Simulation summary

Neutral antisite silver on the platinum sublattice (4-fold site) in Sr2Pt3AgSn4 (P-4m2, #115) (pure-element reservoirs, 30-atom supercell) was studied in mBEEF (remark: doubtful: it includes the strain energy of another functional's geometry), where its defect formation energy equals 0.79 eV.
A neutral S vacancy (site 5 of 5) in TaW3S5Se3 (Cm) (24-atom cell, from the pure elements) was studied in rVV10, where its defect formation energy equals 3.41 eV.
A neutral boron interstitial defect in WMoCu2Al8 (P312, #149) (pure-element reservoirs, 36-atom supercell) was studied in LDA (remark: doubtful: it includes the strain energy of another functional's geometry), where its defect formation energy equals 0.20 eV.
Within HSE06, a neutral O interstitial in SrAu4ZnIn (I-4m2) (28-atom cell, from the pure elements) (remark: doubtful: it includes the strain energy of another functional's geometry) is found to have a defect formation energy of -0.59 eV.